Simulation summary

Within DFT (r2SCAN), the Σ5 (210)[001] symmetric tilt grain boundary in fcc Cu (loaded normal to the GB at 0 K, lateral dimensions fixed, 30-site bicrystal, minimum width 3.6 Å, GB spacing 12 Å, 450 eV cutoff, strain relative to the clean bicrystal length, tension positive) is found to have a normal stress σ at a strain of 0% of 0.1 GPa, a normal stress σ at a strain of 3% of 5.1 GPa, a normal stress σ at a strain of 6% of 9.4 GPa, a normal stress σ at a strain of 9% of 12.8 GPa, a normal stress σ at a strain of 12% of 15.6 GPa and a normal stress σ at a strain of 15% of 17.8 GPa.
Within DLPNO-CCSD(T)/CBS//B3LYP-D4 plus ωB97M-V/SMD solvation, the aqueous oxidation of the Si-Si bond of SiH3-SiH3 (a cluster model of silicon) by HO2⁻ (microsolvated by 3 additional H2O, c(etchant) = 1 mol/L, oxidation in multiple steps) (remark: this method missed its lab check; the change with temperature is unreliable) is found to have a per-bond log10 TST rate (rate in s⁻¹) for 1 M etchant at T = 80 °C of 5.2.
Within r2SCAN+rVV10, one He atom in amorphous sp²-bonded BN (at one cell's bottleneck, in a ring of 8 B and 8 N atoms, centred 2.03 Å from the nearest atom of the undisturbed glass, closest contact He to B 2.17 Å) (remark: not checked against measurements; the glass is a bond-switching model) is found to have an ETS − E_gas for permeation (TS: highest point of the easiest path through the glass, gas: free-gas reference state) of 0.39 eV, an energy barrier for diffusion along the easiest path through the glass (highest point minus lowest-energy site) of 0.41 eV and a zero-point energy correction to the permeation barrier of 0.05 eV.
the cleavage of the Si–Ge bond by aqueous OH⁻ in the SiH(OH)2-GeH3 cluster model of SiGe (explicit solvation by 3 further H2O, 1 mol dm⁻³ etchant, by an associative mechanism) was studied in LC-ωPBE-D3(BJ)/SMD//B3LYP-D4 (remark: this method missed its lab check), where its ΔG(separated reactants → reactant complex) at 25 °C equals -2.8 kJ/mol, its relative Gibbs energy of TS1 (Si-O formation, 25 °C, separated reactants taken as zero) equals 43.6 kJ/mol, its G_rel of the 1st intermediate (adduct, T = 25 °C, referenced to separated reactants) equals 10.6 kJ/mol, its relative free energy of the bond-cleaved second intermediate bearing a new group on its center (25 °C, sum of isolated reactants set to zero) equals -23.7 kJ/mol, its relative Gibbs energy of the third transition state (hydrogen transfer, 25 °C, separated reactants = 0) equals -5.2 kJ/mol and its relative free energy of the product complex (PC) at 25 °C, with the sum of the isolated reactants set to zero equals -101.7 kJ/mol.
The reaction C2H2(g) → C2H2* (addition to dangling bonds; one C atom bonds to each site) at an atom of a step's edge and a top atom bonded to it (bare Si and bare C) on otherwise hydrogen-covered (000-1) face of 4H-SiC with bilayer steps (2.62 nm² slab cell) was studied in r2SCAN+rVV10, where its C-Si internuclear distance across the new bond in the optimized product structure equals 1.87 Å and its interatomic distance of the newly created C-C bond in the reaction product equals 1.52 Å.
CuSe2 (No. 205) (r2SCAN-optimized geometry) was studied in PBEsol + Boltzmann transport with a constant mean free path (remark: the same calculation in r2SCAN missed its lab check), where its ordinary Hall coefficient R0 in the weak-field limit at 295 K (negative for electron-like carriers) equals 1.93 ×10⁻¹⁰ m³/C.
Within r2SCAN+rVV10, initially bare anatase TiO2(101), after replacing 2.6 O per nm² by 2 Br each (1.16 nm² cell) (remark: from a provisional projection) is found to have an average Ti-O back-bond ICOHP before surface modification (bonds that stay intact, surface Ti that receives 1 added Br) of -4.33 eV and a post-modification mean ICOHP of surviving back bonds to O at surface Ti bonded to 1 added Br of -4.38 eV.
the deprotonation of [MoO2(H3SiO4)2(H2O)2] in water to give [MoO2(H3SiO4)2(OH)]⁻, H2O and H⁺ (ligand, in any protonation state: silicate) was studied in r2SCAN-D4/SMD//B3LYP-D4 with no outer waters and a literature proton hydration energy (remark: the same calculation in ωB97M-V/SMD missed its lab check; the method's mean absolute error on like measurements is 4.0 log units), where its acid dissociation constant (pKa) at 25 °C equals 3.0.
the reaction Co(tmeda)Cl2* + SiCl3* → Co(tmeda)Cl* + SiCl4* on Si-terminated CoSi2(111) (tmeda: tetramethylethylenediamine) was studied in r2SCAN+rVV10//rev-vdW-DF2 (remark: this method puts whole depositions too far uphill), where its ΔE_rxn (species adsorbed separately) equals 0.51 eV.
the surface reaction CCHCO_ads → CHC_ads + CO_ads over Ru(0001) was studied in harmonic transition-state theory on optB88-vdW//rev-vdW-DF2 (remark: the same calculation in rev-vdW-DF2 missed its lab check on barriers), where its log10(k1/s⁻¹), forward step, T = 200 °C equals 4.8, its log10(k1/s⁻¹), forward step, T = 300 °C equals 6.4, its log10(k1/s⁻¹), forward step, T = 400 °C equals 7.6 and its log10 of the reverse rate constant in s⁻¹ at 300 °C, per site at unit coverages equals -0.5.
CH3CH(CH3)NH* → CH3CH(CH3)N* + H* on Ni/Si-terminated NiSi(111) was studied in r2SCAN+rVV10//rev-vdW-DF2 (remark: not checked against measurements), where its ΔE_rxn (species adsorbed separately) equals -0.37 eV.
Within optB88-vdW//rev-vdW-DF2, the SiH3SiH* ⟶ SiH3* + SiH* dissociation on the mixed Ru/Si-terminated (110) facet of RuSi (CsCl type) (remark: not checked against measurements; a bond is so stretched that an adsorbate may be little more than its pieces) is found to have a ΔE_rxn (species adsorbed separately) of 0.11 eV.
The complex formed by B at the Al position and an Al monovacancy in AlN (charge 0, spin 3/2, about C1 symmetry, nucleus: Al with 4 N at 1.86 to 1.93 Å, 3.57 Å from the atom with the most spin) was studied in hybrid DFT (HSE06), where its ²⁷Al CQ equals 4.21 MHz, its EFG asymmetry parameter η equals 0.88, its Voronoi spin population of the atom equals -0.001 electrons, its spin-up minus spin-down s occupation in the atom's PAW sphere equals -0.003 electrons, its p-orbital spin population in the atom's PAW sphere equals -0.004 electrons and its Nd↑ − Nd↓ in the atom's PAW sphere equals 0.004 electrons.
Within DFT (PBEsol), the hcp Ru(0001) / 4 atomic planes of CsCl-type RuAl(110) / hcp Ru(0001) junction (listed from the bottom up, matched at 15:8:15 surface cells, strained by up to 2.6%, close-packed rows parallel) (remark: the same calculation in r2SCAN missed its lab check; an idealized interface) is found to have a work of adhesion between the RuAl and the upper Ru of 4.95 J m⁻².
The reaction H2O(g) → OH* + H* (dissociative adsorption) at the two atoms of one dimer (bare Ge and bare Ge) on otherwise H-covered Si(001)-2×1 (2.36 nm² cell) was studied in r2SCAN+rVV10, where its O-Ge internuclear distance across the new bond in the optimized product structure equals 1.80 Å and its H-Ge internuclear distance across the new bond in the optimized product structure equals 1.54 Å.
Within transition-state theory on HSE06-D3(BJ)//r2SCAN+rVV10, the reaction C4H12NSi* + NH3 → C4H14N2Si + H* at a full inhibitor layer of bis(dimethylamino)dimethylsilane (bound by SiMe2(NMe2)2 + H* → SiC4H12N* + C2H7N; 0.7 per nm²) on methylated amorphous SiO2 as a model for SiOCH, with 2.8 Si–CH3 nm⁻² and 1.4 OH nm⁻² (supercell area 1.45 nm², p_gas = 10 Pa) (remark: r2SCAN+rVV10 missed its lab check on layers' densities and losses; one patch of a glass that a learned potential made; the slab may have a lower form) is found to have a log10 of the net rate per site in s⁻¹ at 150 °C, ignoring competing reactions of -15.1, a log10 of the net rate per site in s⁻¹ at 250 °C, ignoring competing reactions of -12.2, a log10 of the net rate per site in s⁻¹ at 350 °C, ignoring competing reactions of -10.2 and a log10 of the net rate per site in s⁻¹ at 450 °C, ignoring competing reactions of -8.8.
Sn_Nb at the (112) CTB in Nb (No. 229) (after in-plane rigid-body translation from the ideal configuration) was studied in DFT (r2SCAN) (remark: not checked against measurements; the reference site may not be converged), where its ΔE_seg (site adjacent to the fault plane, nearest position, negative = segregation favored) equals -0.034 eV.
Within DFT (r2SCAN), silver on the tungsten sublattice at the γus configuration for (110) slip by 1/2[1-11] in W (No. 229) is found to have a QTAIM charge of Ag in the site adjacent to the fault plane of -0.53 e, a nearest-neighbour distance of Ag at the site closest to the fault plane of 2.781 Å, a Q_Bader(Ag), far from the fault of -0.51 e, an Ag nearest-neighbour distance far from the fault plane of 2.785 Å and a ΔV_rel at a site remote from the fault plane of 1.0 Å³.
Ag diffusion via vacancies in TaN (No. 187) (substitutional on the Ta site, paired with V_Ta) was studied in RPBE on r2SCAN geometries (remark: the same calculation in r2SCAN missed its lab check), where its Q at fixed vacancy concentration equals 2.41 eV.
Ca5Ge3 (No. 140) (r2SCAN-optimized geometry) was studied in r2SCAN + Boltzmann transport with a constant relaxation time (remark: this method missed its lab check on Hall coefficients for a constant mean free path; the structure isn't fully relaxed; its Fermi surface is small, so slight doping could change this greatly; a component's sign depends on the scattering that is assumed), where its 295 K ordinary Hall coeff. (low field, B along a, − for electrons, + for holes) equals -185 ×10⁻¹⁰ m³/C, its RH (ordinary, B → 0, B ∥ c, T = 295 K, negative if electron-like) equals -274 ×10⁻¹⁰ m³/C and its orientationally averaged weak-field ordinary Hall coefficient at 295 K equals -215 ×10⁻¹⁰ m³/C.
Within B2GP-PLYP-D3(BJ)//ωB97X-D3(BJ), the gas-phase dissociative ionization e⁻ + SnCl3(dmae) → SnCl2(dmae) + Cl⁺ + 2 e⁻ (dmae: 2-dimethylaminoethoxo) (remark: not checked against measurements) is found to have a thermochemical reaction threshold ΔE(0 K) of 16.44 eV.
Within PBE0-D3(BJ)//ωB97X-D3(BJ), the gas-phase dissociative electron attachment e⁻ + TiF2(NMe2)2 → TiF2(NMe2) + NMe2⁻ (remark: not checked against measurements) is found to have a thermochemical reaction threshold ΔE(0 K) of 2.64 eV.
Within HSE06 ΔSCF on r2SCAN geometries, Nb on W's site in 2H-WS2 (P63/mmc) (2H polytype, at the measured lattice, charge -1, atom: S with 2 W at 2.40 Å and 1 Nb at 2.44 Å, 2.4 Å from the defect) (remark: such values missed their lab check, which had only other elements) is found to have a S 2p core-level shift (CLS) referenced to the ideal bulk crystal of -0.79 eV.
Within hybrid DFT (HSE06), vanadium (V, which isn't a vacancy) on Zn's site in wurtzite ZnO (P63mc) (charge +2, spin 1/2, about Cs symmetry, nucleus: Zn with 4 O at 1.93 to 2.11 Å, 3.27 Å from the atom with the most spin, mean of 2 alike) is found to have a quadrupole coupling constant of ⁶⁷Zn of 25.9 MHz, an EFG asymmetry parameter η of 0.16, a Voronoi spin population of the atom of 0.002 electrons, a spin-up minus spin-down s occupation in the atom's PAW sphere of 0.001 electrons and a p-orbital spin population in the atom's PAW sphere of 0.001 electrons.